Relaxed structures from a DFT study of GaEt3 adsorbed on bare rutile SnO2(110)

They can include metastable forms and reference structures, such as a clean host or a free molecule. Learned potentials proposed many of the starting structures, and made any amorphous part.

A slab (C6GaH15O96Sn48), relaxed in r2SCAN+rVV10 with the first 72 atoms held:
166
Lattice="11.7086 0 0 4.0184 10.9974 0 0 0 34" pbc="T T F"
O 7.163 0.916 5
O 9.784 2.749 5
O 12.405 4.582 5
O 3.318 6.415 5
O 5.939 8.248 5
O 8.56 10.081 5
Sn 5.852 0 6.164
Sn 8.473 1.833 6.164
Sn 11.095 3.666 6.164
Sn 13.716 5.498 6.164
Sn 4.628 7.331 6.164
Sn 7.25 9.164 6.164
O 9.682 0.104 6.285
O 4.644 1.728 6.286
O 12.303 1.937 6.285
O 7.265 3.561 6.286
O 3.216 3.77 6.285
O 9.886 5.394 6.286
O 5.837 5.603 6.285
O 12.507 7.226 6.286
O 8.458 7.436 6.285
O 3.42 9.059 6.286
O 11.079 9.269 6.285
O 6.041 10.892 6.286
Sn 11.706 0 6.57
Sn 2.619 1.833 6.57
Sn 5.24 3.666 6.57
Sn 7.861 5.498 6.57
Sn 10.482 7.331 6.57
Sn 13.104 9.164 6.57
O 7.163 0.916 7.616
O 9.784 2.749 7.616
O 12.405 4.582 7.616
O 3.318 6.415 7.616
O 5.939 8.248 7.616
O 8.56 10.08 7.616
O 11.706 0 8.556
O 2.619 1.833 8.556
O 5.24 3.666 8.556
O 7.861 5.499 8.556
O 10.482 7.332 8.556
O 13.103 9.165 8.556
Sn 7.163 0.916 9.634
Sn 9.784 2.749 9.634
Sn 12.405 4.582 9.634
Sn 3.317 6.415 9.634
Sn 5.939 8.248 9.634
Sn 8.56 10.081 9.634
O 9.226 0.756 9.745
O 5.099 1.077 9.744
O 11.848 2.589 9.745
O 7.72 2.91 9.744
O 2.76 4.421 9.745
O 10.341 4.743 9.744
O 5.381 6.254 9.745
O 12.962 6.576 9.744
O 8.002 8.087 9.745
O 3.875 8.409 9.744
O 10.623 9.92 9.745
O 6.496 10.242 9.744
Sn 1.308 0.916 9.898
Sn 3.929 2.749 9.898
Sn 6.551 4.582 9.898
Sn 9.172 6.415 9.898
Sn 11.793 8.248 9.898
Sn 14.414 10.081 9.898
O 11.706 0 11.166
O 2.619 1.833 11.166
O 5.24 3.666 11.166
O 7.861 5.498 11.166
O 10.482 7.331 11.166
O 13.104 9.164 11.166
O 7.161 0.926 11.725
O 9.778 2.757 11.728
O 12.397 4.587 11.725
O 3.325 6.411 11.726
O 5.943 8.24 11.727
O 8.561 10.073 11.725
Sn 5.852 0 12.985
Sn 8.475 1.833 12.994
Sn 11.094 3.664 12.993
Sn 13.715 5.499 12.986
Sn 4.628 7.334 12.994
Sn 7.247 9.166 12.992
O 9.643 0.161 13.159
O 4.679 1.67 13.15
O 12.263 1.993 13.159
O 7.302 3.511 13.18
Sn 5.232 3.661 13.228
O 3.172 3.825 13.15
O 9.921 5.341 13.175
Sn 7.862 5.5 13.234
O 5.802 5.657 13.18
O 12.549 7.173 13.153
Sn 10.489 7.336 13.235
O 8.419 7.489 13.175
O 3.459 9.005 13.159
O 11.042 9.327 13.153
O 6.079 10.837 13.159
Sn 11.706 0 13.256
Sn 2.616 1.832 13.257
Sn 13.106 9.167 13.254
O 7.159 0.916 14.337
O 9.786 2.748 14.345
O 12.406 4.584 14.339
O 3.314 6.414 14.339
O 5.936 8.253 14.344
O 8.561 10.083 14.338
O 11.706 0 15.289
O 2.617 1.834 15.292
O 5.207 3.644 15.255
O 7.868 5.504 15.293
O 10.505 7.347 15.264
O 13.106 9.166 15.287
Sn 7.16 0.915 16.318
Sn 9.789 2.739 16.331
Sn 12.409 4.581 16.319
Sn 3.313 6.417 16.32
Sn 5.928 8.26 16.329
Sn 8.56 10.085 16.319
O 9.177 0.812 16.64
O 5.14 1.03 16.637
O 11.808 2.654 16.643
O 7.752 2.874 16.59
O 2.73 4.479 16.637
Sn 6.516 4.559 16.59
O 10.364 4.702 16.607
O 5.358 6.3 16.591
Sn 9.203 6.439 16.634
O 12.991 6.52 16.635
O 7.968 8.123 16.604
O 3.909 8.346 16.643
O 10.581 9.97 16.627
O 6.543 10.186 16.641
Sn 1.308 0.918 16.738
Sn 3.921 2.744 16.748
Sn 11.802 8.258 16.733
Sn 14.413 10.083 16.735
O 11.704 0 17.914
O 2.616 1.834 17.925
O 5.279 3.694 17.887
O 7.848 5.488 17.888
O 10.455 7.327 17.894
O 13.102 9.166 17.92
H 9.609 3.458 18.718
H 6.564 7.936 18.737
H 9.377 1.857 19.466
H 5.092 5.861 19.473
H 5.025 8.336 19.537
C 9.343 2.935 19.649
H 7.171 2.854 19.682
Ga 7.438 5.247 19.729
C 5.988 7.836 19.671
H 10.709 5.621 19.846
H 8.923 7.358 19.798
C 5.853 6.372 20.075
C 7.987 3.405 20.169
H 10.155 3.166 20.339
H 6.552 8.419 20.403
C 9.039 6.684 20.644
C 10.354 6.024 20.795
H 5.541 6.287 21.119
H 11.097 6.784 21.082
H 7.894 3.215 21.24
H 8.465 6.923 21.535
H 10.356 5.255 21.567

A slab (C6GaH15O96Sn48), relaxed in r2SCAN+rVV10 with the first 72 atoms held:
166
Lattice="11.7086 0 0 4.0184 10.9974 0 0 0 34" pbc="T T F"
O 7.163 0.916 5
O 9.784 2.749 5
O 12.405 4.582 5
O 3.318 6.415 5
O 5.939 8.248 5
O 8.56 10.081 5
Sn 5.852 0 6.164
Sn 8.473 1.833 6.164
Sn 11.095 3.666 6.164
Sn 13.716 5.498 6.164
Sn 4.628 7.331 6.164
Sn 7.25 9.164 6.164
O 9.682 0.104 6.285
O 4.644 1.728 6.286
O 12.303 1.937 6.285
O 7.265 3.561 6.286
O 3.216 3.77 6.285
O 9.886 5.394 6.286
O 5.837 5.603 6.285
O 12.507 7.226 6.286
O 8.458 7.436 6.285
O 3.42 9.059 6.286
O 11.079 9.269 6.285
O 6.041 10.892 6.286
Sn 11.706 0 6.57
Sn 2.619 1.833 6.57
Sn 5.24 3.666 6.57
Sn 7.861 5.498 6.57
Sn 10.482 7.331 6.57
Sn 13.104 9.164 6.57
O 7.163 0.916 7.616
O 9.784 2.749 7.616
O 12.405 4.582 7.616
O 3.318 6.415 7.616
O 5.939 8.248 7.616
O 8.56 10.08 7.616
O 11.706 0 8.556
O 2.619 1.833 8.556
O 5.24 3.666 8.556
O 7.861 5.499 8.556
O 10.482 7.332 8.556
O 13.103 9.165 8.556
Sn 7.163 0.916 9.634
Sn 9.784 2.749 9.634
Sn 12.405 4.582 9.634
Sn 3.317 6.415 9.634
Sn 5.939 8.248 9.634
Sn 8.56 10.081 9.634
O 9.226 0.756 9.745
O 5.099 1.077 9.744
O 11.848 2.589 9.745
O 7.72 2.91 9.744
O 2.76 4.421 9.745
O 10.341 4.743 9.744
O 5.381 6.254 9.745
O 12.962 6.576 9.744
O 8.002 8.087 9.745
O 3.875 8.409 9.744
O 10.623 9.92 9.745
O 6.496 10.242 9.744
Sn 1.308 0.916 9.898
Sn 3.929 2.749 9.898
Sn 6.551 4.582 9.898
Sn 9.172 6.415 9.898
Sn 11.793 8.248 9.898
Sn 14.414 10.081 9.898
O 11.706 0 11.166
O 2.619 1.833 11.166
O 5.24 3.666 11.166
O 7.861 5.498 11.166
O 10.482 7.331 11.166
O 13.104 9.164 11.166
O 7.166 0.913 11.725
O 9.787 2.745 11.725
O 12.406 4.58 11.726
O 3.312 6.427 11.726
O 5.93 8.258 11.726
O 8.552 10.089 11.726
Sn 5.85 0.002 12.99
Sn 8.471 1.836 12.988
Sn 11.093 3.669 12.989
Sn 13.715 5.5 12.991
Sn 4.627 7.333 12.994
Sn 7.249 9.164 12.99
O 3.178 3.829 13.149
O 11.034 9.324 13.147
Sn 11.705 0.005 13.239
O 9.646 0.161 13.171
O 4.685 1.675 13.157
Sn 2.623 1.839 13.235
O 12.263 1.991 13.168
O 7.303 3.506 13.161
O 9.923 5.338 13.16
O 5.797 5.661 13.155
O 12.543 7.17 13.158
O 8.418 7.493 13.153
O 3.457 9.012 13.185
Sn 13.094 9.163 13.231
O 6.073 10.84 13.18
Sn 5.24 3.67 13.255
Sn 7.859 5.501 13.254
Sn 10.478 7.331 13.253
O 7.169 0.912 14.341
O 9.786 2.746 14.337
O 12.407 4.575 14.343
O 3.317 6.409 14.339
O 5.945 8.246 14.337
O 8.558 10.084 14.341
O 11.695 0.03 15.303
O 2.63 1.858 15.263
O 5.239 3.672 15.287
O 7.858 5.502 15.285
O 10.474 7.335 15.284
O 13.062 9.169 15.257
Sn 7.162 0.916 16.323
Sn 9.774 2.766 16.316
Sn 12.405 4.584 16.327
Sn 3.316 6.414 16.324
Sn 5.944 8.238 16.32
Sn 8.557 10.086 16.323
O 3.904 8.38 16.541
O 9.209 0.808 16.644
Sn 1.337 0.947 16.639
O 5.131 1.026 16.621
O 11.802 2.626 16.647
O 7.756 2.849 16.634
O 2.717 4.473 16.639
O 10.384 4.691 16.626
O 5.331 6.315 16.635
O 13.001 6.53 16.62
O 7.964 8.154 16.633
O 10.589 9.978 16.643
Sn 14.38 10.059 16.614
O 6.512 10.197 16.62
Sn 3.94 2.759 16.738
Sn 6.548 4.587 16.733
Sn 9.167 6.418 16.735
Sn 11.776 8.239 16.727
O 2.611 1.806 17.891
O 5.241 3.672 17.919
O 7.857 5.503 17.91
O 10.482 7.329 17.916
O 13.136 9.161 17.879
O 4.026 10.957 17.908
H 5.724 8.4 18.79
H 3.207 7.601 18.976
H 9.351 0.93 19.399
H 4.443 6.427 19.516
C 4.008 7.414 19.701
C 5.071 8.511 19.676
Ga 4.481 10.406 19.664
H 13.795 9.52 19.88
H 2.102 1.154 20.263
H 12.207 1.838 20.34
C 9.384 0.615 20.444
H 5.762 8.376 20.513
C 14.076 10.3 20.588
C 1.097 0.982 20.664
H 3.521 7.372 20.678
H 8.338 0.52 20.772
H 9.839 1.4 21.048
H 14.398 9.987 21.578
C 1.107 0.839 22.18
H 5.703 10.967 22.503
H 11.809 0.73 22.589
H 1.553 1.715 22.658

The free adsorbate (C6GaH15), relaxed in r2SCAN+rVV10:
22
C6GaH15
Ga -0.429 -0.083 -0.058
C -2.305 2.219 -0.105
C -2.228 0.702 -0.27
H -3.319 2.603 -0.255
H -1.987 2.532 0.892
H -1.657 2.734 -0.818
H -2.594 0.405 -1.26
H -2.902 0.202 0.436
C 2.451 0.588 0.525
C 1.08 1.165 0.176
H 2.808 -0.097 -0.246
H 3.207 1.371 0.64
H 2.425 0.027 1.461
H 0.766 1.895 0.932
H 1.137 1.747 -0.753
C 1.107 -2.668 -0.243
C -0.284 -2.05 -0.106
H 1.606 -2.34 -1.157
H 1.756 -2.389 0.589
H 1.068 -3.761 -0.273
H -0.769 -2.41 0.81
H -0.938 -2.393 -0.915
